DFT results

At the r2SCAN meta-GGA level, orthorhombic LaScAl4 (Pmma, no. 51) shows a mean atomic volume of 20.2 Å3/atom.
According to CHGNet 0.3.0+D3(BJ) (machine-learned potential), orthorhombic Fe4Si3Ge3 (C222, no. 21) (ε_[001] = -0.75%, uniaxial) has a mean atomic volume of 12.5 Å3/atom.
At the r2SCAN meta-GGA level, cubic YW4Cu3O12 (Im-3, no. 204) shows a mean atomic volume of 10.9 Å3/atom.
At the PET-OMat-S+D3(BJ) (machine-learned potential) level, Al2InGaSe2S2 (Cm) (Cm order with 67% unlike pairs) (remark: doubtful: it relaxed to a cell whose proportions differ from the given one's by over 8%) shows a mean atomic volume of 23.8 Å3/atom.
At the HSE06 hybrid DFT level, monoclinic La8Sb3As2S3 (C2/m, no. 12) (ε_[001] = -1%, uniaxial) shows a mean atomic volume of 29.9 Å3/atom.
According to PET-OMAD-S (machine-learned potential), Ba2CuPd3Zn4 (C222) (-1% uniaxial strain along [100]) has a mean atomic volume of 20.1 Å3/atom.
At the rigid-ion Morse (force field) level, monoclinic MgZnO2 (Pm, no. 6) shows a mean atomic volume of 11.8 Å3/atom.
At the r2SCAN meta-GGA level, GeSi6C (Amm2) shows a mean atomic volume of 17.7 Å3/atom.